First-principles data

crystal & symmetry & system & functional & remark & result \\
\hline
one I atom filling a monovacancy 2.3 Å beneath the Pt(111) surface & - & - & RPBE on rescaled rev-vdW-DF2 geometries & the same calculation in rev-vdW-DF2 missed its lab check on pure metals & E$_f$(I_Pt) vs. HI(g) − 0.5 H$_2$(g) and solid Pt 2.07 eV; solute segregation energy (zero at the corresponding site 4.6 Å deep, negative where this site is more stable) -0.51 eV \\
amorphous Ga-Zn-O with Ga:Zn = 5:1 & - & Ga atom (neighbours O at 1.85, 1.86, 1.91 and 1.92 Å; nearest metal Ga at 3.18 Å; 2.85 Å from the defect) at an O vacancy (charge +2; the missing O was bonded to 2 Ga and 1 Zn; nearest metals Ga at 2.0 Å, Zn at 2.4 Å, Ga at 2.9 Å, Ga at 3.0 Å and Ga at 3.1 Å) & LAK on r2SCAN geometries & such values missed their lab check; a learned potential made the glass; includes a lasting rearrangement of the glass & C_Q(⁷¹Ga) 27.8 MHz; quadrupolar asymmetry 0.16 \\
gaseous ICl & - & name: iodine monochloride & ωB97M-V without VV10//ωB97X-D3(BJ) & - & molecular dipole moment 1.13 D \\
rutile SnO$_2$ & P4$_2$/mnm & missing O atom next to substitutional N on the O site, charge +2, spin 1/2, about C2v symmetry, nucleus: O with 3 Sn at 2.04 to 2.11 Å, 2.85 Å from the atom with the most spin, mean of 4 alike & r2SCAN on HSE06 geometries & - & ¹⁷O quadrupolar coupling constant C$_Q$ 6.25 MHz; Voronoi atomic spin population ρ 0.017 electrons \\
amorphous In-Ga-O with In:Ga = 1:1 & - & H atom (neighbours In at 2.21 Å (which has 5 O); nearest O at 2.60 and 2.63 Å; H at 0.843 Å) at an O vacancy holding two H (charge +1; as H2; the missing O was bonded to 3 Ga; nearest metals Ga at 1.8 Å, Ga at 2.2 Å, Ga at 2.3 Å, Ga at 3.3 Å and In at 3.4 Å) & DFT (r2SCAN) & a learned potential made the glass; it may ionize in a larger cell; this form is never the stable one in HSE06 & s-projected atomic spin population (PAW sphere) 0.043 electrons \\
GeO$_2$/Ge(111) stack & - & O atom (bonded to 2 Ge at 1.73 to 1.74 Å with an angle of 142°; 5.7 Å into the amorphous GeO2 from the interface) in a stack & PBEsol ΔSCF on HSE06 geometries & atoms' shifts narrowly missed their lab check; one small model of the interface & ΔE$_B$(O 1s) referenced to the average line position inside the a-GeO$_2$ layer -0.02 eV; initial-state shift ΔE$_B$ of the O 1s level relative to its mean in the interior of the amorphous GeO$_2$ -0.03 eV; O 1s final-state shift vs. the mean BE inside the a-GeO$_2$ layer 0.01 eV \\
an isolated pair of neutral Sn and Hg atoms & - & lowest electronic state found, classical scattering by the repulsive part of the potential, Hg striking Sn at rest, by laboratory energy & scalar-relativistic r2SCAN & not checked against measurements & S$_n$(E = 269 eV) 735 eV Å²; S$_n$(E = 807 eV) 1460 eV Å²; S$_n$(E = 2690 eV) 2800 eV Å²; S$_n$(E = 8069 eV) 4730 eV Å² \\
aqueous oxidation of the Si-H bond of Si-H at a corner of a ten-atom cage cut from silicon and capped with H, as on a (111) face (a cluster model of silicon) by H2O2 & - & +3 explicit H2O, 1 M etchant, 1-step oxidation, alternative to the lowest route found & ωB97M-V/SMD//B3LYP-D4 & this method missed its lab check; probably too high, as this functional overestimates saddles with a long O-O bond & effective activation Gibbs energy at 25 °C (maximum rise above the lowest preceding minimum, reactants included) 174.2 kJ/mol \\
reaction Mo((CH3)3CN)2* → Mo((CH3)3CN)* + (CH3)3CN* on Si-terminated Mo3Si(110) & - & - & optB88-vdW//rev-vdW-DF2 & the same calculation in rev-vdW-DF2 missed its lab check & forward activation barrier from the adsorbed reactant 1.23 eV \\
isolated Ag adatom on an unsupported 1T-SnS$_2$ monolayer & - & - & dielectric-dependent range-separated hybrid r2SCAN & such values missed their lab check & (0/1−) charge transition level above the VBM 3.04 eV; (0/1−) charge transition level below the CBM 0.54 eV; vacuum-referenced (0/-1) charge transition level -4.98 eV \\
H/Si(100)-(2×1) at one H per dimer atom & - & reaction Si-H* + PH3 → Si-PH2* + H2, lateral cell area: 1.18 nm² & ωB97M-V//r2SCAN+rVV10 & r2SCAN+rVV10 missed its lab check on barriers & energy barrier with respect to the adsorbed state 2.60 eV; TS energy relative to separated reactants 2.31 eV \\
first intermediate in the aqueous cleavage of the Ge-Ge bond of Ge(OGeH3)3-GeH3 (a cluster model of germanium under its native oxide) by OH⁻ & - & 3 further explicit waters, etchant at 1 mol/L, associative path; at this point: adduct & ωB97M-V/SMD//B3LYP-D4 & - & Ge(central)–Ge(leaving) Wiberg index 0.88; IAO partial charge of the central Ge 1.31 e; IAO-derived partial atomic charge on the Ge being displaced 0.21 e \\
amorphous TiO$_2$ with 4.1 OH per 100 Å² of surface & - & tetrakis(dimethylamido)titanium adsorbed on a full inhibitor layer of butanethiol (bound by BuSH + OH* → C4H9S* + H2O; 2.7 per nm²), less one molecule per cell,, 1.46 nm² supercell, gas pressure 10 Pa & transition-state theory on HSE06-D3(BJ)//r2SCAN+rVV10 & not checked against measurements; one patch of a glass that a learned potential made; with estimated vibrations & log₁₀ of the equilibrium fractional surface coverage of the undissociated molecule at 250 °C, reactions excluded -1.4 \\
two-atom system of uncharged Te and Tl in free space & - & lowest state found, E(AB) − E(A) − E(B) & scalar-relativistic ωB97M-V & not checked against measurements; lacks spin-orbit coupling, which matters here & interatomic potential at 1.2 Å 149.8 eV; interatomic potential at 1.3 Å 97.15 eV; interatomic potential at 1.4 Å 63.39 eV; interatomic potential at 1.5 Å 41.38 eV; interatomic potential at 1.6 Å 26.80 eV; interatomic potential at 1.8 Å 10.41 eV \\
Al3Sc & Pm-3m & Ga on Sc's site at the antiphase boundary on (111), with a shift of 1/2[1-10] & r2SCAN (VASP) & - & Bader charge on Ga at the site closest to the fault plane -0.7 e; closest gallium–aluminum contact at the position nearest the plane of the fault 2.808 Å; off-center displacement of Ga at the site closest to the fault plane 0.27 Å; gallium Bader net charge away from the fault (bulk-like site) -0.5 e; distance from Ga to its nearest Al neighbor in the bulk-like region far from the fault 2.850 Å; off-center displacement of Ga far from the fault 0.00 Å \\
reaction Mo((CH3)3CN)2(N(CH3)2)N* → Mo((CH3)3CN)2N* + N(CH3)2* on Mo/N-terminated β-Mo2N(001) & - & - & harmonic transition-state theory on RPBE//rev-vdW-DF2 & the program warned about an electronic state & log₁₀ of the forward rate constant k$_f$ (s⁻¹) at 200 °C 7.7; log₁₀ of the forward rate constant k$_f$ (s⁻¹) at 300 °C 8.7; log₁₀ of the forward rate constant k$_f$ (s⁻¹) at 400 °C 9.5; lg(k$_{rev}$/s⁻¹) at 300 °C, site-normalised, unit coverages 8.9 \\